{"compound": "tetragonal SrNbRu2Si2 (strontium niobium ruthenium silicide)", "space_group": "P4mm, tetragonal", "system": "W_Nb defect, substituted fraction x = 1/4", "method": "GGA-PBE", "density of states N(E) averaged over approximately E_F ± 0.4 eV [states/eV per atom]": 0.728}